First-principles data

LDA gives a neutral O monovacancy (V_O) (next to 1 Ga and 3 In) in IGZO in R3m (28-atom cell, from the pure elements) a formation enthalpy of 4.93 eV.

PBEsol gives a neutral Ge monovacancy (V_Ge) in Si₂CGe in P4̄m2 (32-atom cell, from the pure elements) (remark: doubtful: it includes the strain energy of another functional's geometry) a formation enthalpy of -1.20 eV.

PET-OMat-S (machine-learned potential) predicts that a neutral Zr vacancy (site 2 of 2) in HfZr2TiN4 in Pmm2 (32-atom cell, from the pure elements) has a formation enthalpy of 2.96 eV.

SevenNet-l3i5+D3(BJ) (machine-learned potential) gives neutral interstitial In (Inᵢ) in In₄N₃P in P4̄3m (32-atom cell, from the pure elements) a formation enthalpy of 2.41 eV.